Within r²SCAN+rVV10, orthorhombic ScTe2 (space group Immm, #71) is found to have an interband part of Im ε(ω) at a photon energy of 3 eV of 18 and an interband part of Im ε(ω) at a photon energy of 5 eV of 6.3.
Within r2SCAN, orthorhombic Y2AlSi3 (space group Fmmm, #69) is found to have an interband part of Im ε(ω) at a photon energy of 3 eV of 9.7 and an interband part of Im ε(ω) at a photon energy of 5 eV of 9.4.
tetragonal Zr2CuIn (space group P4/mmm, #123) was studied in r2SCAN, where its interband part of Im ε(ω) at a photon energy of 3 eV equals 13 and its interband part of Im ε(ω) at a photon energy of 5 eV equals 11.
monoclinic Sc6Sb5Te (space group C2/m, #12) was studied in r²SCAN+rVV10, where its interband part of Im ε(ω) at a photon energy of 0.5 eV equals 3.0, its interband part of Im ε(ω) at a photon energy of 0.75 eV equals 7.5, its interband part of Im ε(ω) at a photon energy of 1 eV equals 11, its interband part of Im ε(ω) at a photon energy of 1.25 eV equals 11, its interband part of Im ε(ω) at a photon energy of 1.5 eV equals 12 and its interband part of Im ε(ω) at a photon energy of 2 eV equals 14.
YMgZr (space group Pmmn) was studied in r2SCAN, where its interband part of Im ε(ω) at a photon energy of 3 eV equals 12 and its interband part of Im ε(ω) at a photon energy of 5 eV equals 4.7.
tetragonal Sn4SbSe3 (space group I4/mmm, #139) was studied in r²SCAN+rVV10, where its interband part of Im ε(ω) at a photon energy of 3 eV equals 17 and its interband part of Im ε(ω) at a photon energy of 5 eV equals 3.7.
Within r2SCAN, cubic V6PdPt (space group Pm-3, #200) is found to have an interband part of Im ε(ω) at a photon energy of 3 eV of 17 and an interband part of Im ε(ω) at a photon energy of 5 eV of 8.5.
Within r2SCAN, hexagonal Nb5Si4 (space group P63/mcm, #193) is found to have an interband part of Im ε(ω) at a photon energy of 3 eV of 15 and an interband part of Im ε(ω) at a photon energy of 5 eV of 11.
tetragonal La2Ni3AlSn4 (space group P-4m2, #115) was studied in r2SCAN, where its interband part of Im ε(ω) at a photon energy of 0.5 eV equals 41, its interband part of Im ε(ω) at a photon energy of 0.75 eV equals 25, its interband part of Im ε(ω) at a photon energy of 1 eV equals 19, its interband part of Im ε(ω) at a photon energy of 1.25 eV equals 18, its interband part of Im ε(ω) at a photon energy of 1.5 eV equals 18 and its interband part of Im ε(ω) at a photon energy of 2 eV equals 16.
Within r2SCAN, tetragonal LuTiGe (space group P4/nmm, #129) is found to have an interband part of Im ε(ω) at a photon energy of 3 eV of 13 and an interband part of Im ε(ω) at a photon energy of 5 eV of 8.2.
Within r2SCAN, tetragonal Co2NiInN (space group P4/mmm, #123) is found to have an interband part of Im ε(ω) at a photon energy of 0.5 eV of 43, an interband part of Im ε(ω) at a photon energy of 0.75 eV of 29, an interband part of Im ε(ω) at a photon energy of 1 eV of 18, an interband part of Im ε(ω) at a photon energy of 1.25 eV of 15, an interband part of Im ε(ω) at a photon energy of 1.5 eV of 16 and an interband part of Im ε(ω) at a photon energy of 2 eV of 15.
tetragonal Mg2Ir5CuB2 (space group P4/mbm, #127) was studied in r2SCAN, where its interband part of Im ε(ω) at a photon energy of 0.5 eV equals 46, its interband part of Im ε(ω) at a photon energy of 0.75 eV equals 31, its interband part of Im ε(ω) at a photon energy of 1 eV equals 20, its interband part of Im ε(ω) at a photon energy of 1.25 eV equals 26, its interband part of Im ε(ω) at a photon energy of 1.5 eV equals 25 and its interband part of Im ε(ω) at a photon energy of 2 eV equals 14.
Within r2SCAN, tetragonal Ni2IrAu (space group P4/mmm, #123) is found to have an interband part of Im ε(ω) at a photon energy of 3 eV of 13 and an interband part of Im ε(ω) at a photon energy of 5 eV of 5.3.
trigonal TiV8Mo3 (space group P3m1, #156) was studied in r2SCAN, where its interband part of Im ε(ω) at a photon energy of 3 eV equals 21 and its interband part of Im ε(ω) at a photon energy of 5 eV equals 12.
Within r2SCAN, orthorhombic Ba2Zn3Ge5 (space group Ibam, #72) is found to have an interband part of Im ε(ω) at a photon energy of 0.5 eV of 70, an interband part of Im ε(ω) at a photon energy of 0.75 eV of 38, an interband part of Im ε(ω) at a photon energy of 1 eV of 29, an interband part of Im ε(ω) at a photon energy of 1.25 eV of 21, an interband part of Im ε(ω) at a photon energy of 1.5 eV of 17 and an interband part of Im ε(ω) at a photon energy of 2 eV of 19.
hexagonal Zr2NbB6 (space group P6/mmm, #191) was studied in r2SCAN, where its interband part of Im ε(ω) at a photon energy of 3 eV equals 14 and its interband part of Im ε(ω) at a photon energy of 5 eV equals 9.5.
Within r²SCAN+rVV10, SrAu3Bi3 (space group P63/m) is found to have an interband part of Im ε(ω) at a photon energy of 3 eV of 14 and an interband part of Im ε(ω) at a photon energy of 5 eV of 6.0.
Within r2SCAN, hexagonal NbV2 (space group P63/mmc, #194) is found to have an interband part of Im ε(ω) at a photon energy of 3 eV of 20 and an interband part of Im ε(ω) at a photon energy of 5 eV of 12.
Within r2SCAN, monoclinic Pd3Ag2Au6 (space group C2/m, #12) is found to have an interband part of Im ε(ω) at a photon energy of 3 eV of 10 and an interband part of Im ε(ω) at a photon energy of 5 eV of 4.8.
MgRhSb (space group Pnma) was studied in r2SCAN, where its interband part of Im ε(ω) at a photon energy of 0.5 eV equals 30, its interband part of Im ε(ω) at a photon energy of 0.75 eV equals 29, its interband part of Im ε(ω) at a photon energy of 1 eV equals 31, its interband part of Im ε(ω) at a photon energy of 1.25 eV equals 23, its interband part of Im ε(ω) at a photon energy of 1.5 eV equals 20 and its interband part of Im ε(ω) at a photon energy of 2 eV equals 11.
orthorhombic Ca2Zn2In (space group Cmmm, #65) was studied in r2SCAN, where its interband part of Im ε(ω) at a photon energy of 0.5 eV equals 65, its interband part of Im ε(ω) at a photon energy of 0.75 eV equals 41, its interband part of Im ε(ω) at a photon energy of 1 eV equals 28, its interband part of Im ε(ω) at a photon energy of 1.25 eV equals 29, its interband part of Im ε(ω) at a photon energy of 1.5 eV equals 13 and its interband part of Im ε(ω) at a photon energy of 2 eV equals 6.5.
monoclinic Y6Sb3AsS2 (space group C2/m, #12) was studied in r²SCAN+rVV10, where its interband part of Im ε(ω) at a photon energy of 3 eV equals 10 and its interband part of Im ε(ω) at a photon energy of 5 eV equals 7.9.
Within r2SCAN, CaRhGe (space group P21/c) is found to have an interband part of Im ε(ω) at a photon energy of 3 eV of 11 and an interband part of Im ε(ω) at a photon energy of 5 eV of 5.1.
Within r2SCAN, hexagonal Hf3SiC2 (space group P63/mmc, #194) is found to have an interband part of Im ε(ω) at a photon energy of 3 eV of 13 and an interband part of Im ε(ω) at a photon energy of 5 eV of 8.9.